Calculated properties

RhCo (P-3m1) was studied in DFT (LDA) (remark: doubtful: it includes the strain energy of another functional's geometry), where its ΔEf equals 0.1 eV per atom.
Neutral V_As in AlNa3As2 (Ibam, orthorhombic) (48-atom simulation cell) was studied in r²SCAN+D3(BJ)-ATM, where its total spin magnetic moment of the cell equals 1 Bohr magnetons and its highest spin magnetic moment among all atomic sites equals 0.058 Bohr magnetons.
Bi2Sr2O2S3 (C2/m, monoclinic) was studied in MACE-MPA-0 (machine-learned potential) (remark: without LO-TO splitting), where its highest optical phonon frequency at Γ equals 577 cm^-1.
S_B in Ta3B2 (P4/mbm, tetragonal) (1-in-12 replacement) was studied in PET-MAD-S 1.6 (machine-learned potential), where its substitution energy E_sub equals 0.5 eV.
Within SG4, SnCa2Sr4GeTe8 (C2/m, monoclinic) (remark: doubtful: it includes the strain energy of another functional's geometry) is found to have a ΔE_mix vs. P2/m Sr2CaSnTe4 and P2/m Sr2CaGeTe4 of 2.202 meV per atom.
Within hybrid DFT (HSE06), GaPd2Y (Pnma, orthorhombic) is found to have an electronic density of states near the Fermi level (within about 0.4 eV) of 0.423 states/eV per atom.
Within hybrid DFT (HSE06), a (10-11)-oriented film of Mo2W3Ta2 (~11 Å thick, indexed on the ordered crystal's axes) is found to have a work function of 3.9 eV.
Within rMS-RPBEl, Zr2AlSi2 (C2/c) (remark: doubtful: it includes the strain energy of another functional's geometry) is found to have a ΔEf of -0.7 eV per atom.
Nb_Ta (site 1 of 2) in TaTiC (R3m, rhombohedral) (1-in-8 replacement) was studied in hybrid DFT (HSE06), where its electronic density of states near the Fermi level (within about 0.4 eV) equals 0.444 states/eV per atom.
Pt_Rh in RhScSi3 (Cmmm, orthorhombic) (25% Pt substitution) was studied in LDA (VWN), where its electronic density of states near the Fermi level (within about 0.4 eV) equals 0.399 states/eV per atom.
Within PET-OMat-S (machine-learned potential), Nb2Ti5HfN8 (I4/mmm, tetragonal) is found to have a Voigt–Reuss–Hill shear modulus of 144.3 GPa, a modulus of elasticity (Hill average) of 367.8 GPa, a second-order elastic constant C11 of 454.4 GPa, a second-order elastic constant C12 of 220.0 GPa, a second-order elastic constant C13 of 138.2 GPa and a second-order elastic constant C33 of 542.1 GPa.
Within HISS+SOC, Ni_Si in BaSi2 (barium disilicide) (P6/mmm, hexagonal) (1-in-24 replacement) is found to have an electronic density of states near the Fermi level (within about 0.4 eV) of 0.344 states/eV per atom.
Within DFT (PBEsol), a neutral O interstitial in Rh3CoAl4 (P4/mmm) (32-atom cell) is found to have an electronic density of states near the Fermi level (within about 0.4 eV) of 0.288 states/eV per atom, a spin polarization near the Fermi level of 3.44 %, a total spin magnetic moment of the cell of 0.814 Bohr magnetons and a highest spin magnetic moment among all atomic sites of 0.284 Bohr magnetons.
Sn_In in InAuMg (F-43m, cubic) (1-in-16 replacement) was studied in OFR2 (remark: doubtful: it includes the strain energy of another functional's geometry), where its substitution energy E_sub equals -0.1 eV.
Within hybrid DFT (HSE06), CsSiTe3 (Cc, monoclinic) is found to have an a of 8.757 Å, a unit-cell parameter b of 14.11 Å and a unit-cell parameter c of 13.65 Å.
AgHf2S4 (Fd-3m, cubic) was studied in optB88-vdW (remark: doubtful: it includes the strain energy of another functional's geometry), where its ΔEf equals -1.5 eV per atom.
Neutral Ni_Cu in CuNi2Ti (P4/mmm, tetragonal) (32 atoms per supercell, pure elements as reference) was studied in PET-OMat-S (machine-learned potential), where its ΔEf equals -0.1 eV.
the (110) Ni3Fr2S4 surface (Fmmm, orthorhombic) (5.1 Å thick film) was studied in DFT (PBEsol), where its E_vac − E_CBM equals 2.9 eV.
Within RS-DDH, Si_P (site 2 of 2) in Na2CaP2O7 (sodium calcium pyrophosphate) (P-1, triclinic) (1-in-8 replacement) is found to have a theoretical widest band gap in the vicinity of the Fermi level of 4.613 eV, a theoretical energy gap between occupied and unoccupied states of 4.396 eV, a total spin magnetic moment of the cell of 1 Bohr magnetons and a highest spin magnetic moment among all atomic sites of 0.503 Bohr magnetons.
the (110) GaCoFeSi surface (F-43m, cubic) (7.9 Å thick film) was studied in DFT (PBEsol), where its surface energy σ equals 1.7 J/m^2.
Within hybrid DFT (HSE06), LiOH (lithium hydroxide) (Ama2, orthorhombic) is found to have a theoretical bandgap energy of 6.6 eV.
Ga2AlInAs2Sb2 (C2/m) was studied in DFT (PBEsol), where its ΔE_mix vs. P2/m GaAlAsSb and P2/m GaInAsSb equals -2.925 meV per atom.
Within hybrid DFT (HSE06), Ga_Zn (site 2 of 3) in Zn3CdCsAs3 (Pmm2, orthorhombic) (1-in-12 replacement) (remark: doubtful: it includes the strain energy of another functional's geometry) is found to have a substitution energy E_sub of 0.5 eV.
Al_Tl (site 1 of 2) in InTlBr3 (R3, rhombohedral) (1-in-6 replacement) was studied in hybrid DFT (HSE06), where its theoretical widest band gap in the vicinity of the Fermi level equals 2.226 eV and its theoretical energy gap between occupied and unoccupied states equals 2.226 eV.
A sheet of YInI6 (C2) (2 layers) was studied in HSE06+D3, where its average nearest-neighbor distance equals 2.943 Å, its thickness d from the bottommost to the topmost atom equals 10.62 Å and its average spacing between adjacent layers equals 7.172 Å.
Ta4Al4Mg8SeN15 (P1, triclinic) was studied in DFT (PBEsol) (remark: doubtful: the moment doesn't fit the electron count, so bands are partly filled on this k-mesh), where its highest spin magnetic moment among all atomic sites equals 0.163 Bohr magnetons.
Within DFT (LDA), the (10-10) surface of kotulskite (palladium monotelluride) (14.4 Å thick film) is found to have an electronic density of states near the Fermi level (within about 0.2 eV) of 0.501 states/eV per atom.
the (110) RhKCs2Cl6 surface (Fm-3m, cubic) (7.4 Å thick film) was studied in SG4, where its theoretical bandgap energy equals 1.6 eV.
Li2BeSn (F-43m) was studied in TM, where its V/N equals 14 A^3/atom.
Al2Ag2TeSe3 (Fmm2, orthorhombic) was studied in hybrid DFT (HSE06), where its V/N equals 26 A^3/atom.
Na_Ni in L12 Ni3Pt (Pm-3m, cubic) (1-in-24 replacement) was studied in PBEsol+DMFT, where its maximum PM-phase persistent d-shell moment equals 0.469 Bohr magnetons and its largest instantaneous d-shell moment m_inst equals 1.064 Bohr magnetons.
IrSrGe3 (I4mm, tetragonal) was studied in hybrid DFT (HSE06) (remark: doubtful: it includes the strain energy of another functional's geometry), where its ΔEf equals -0.6 eV per atom.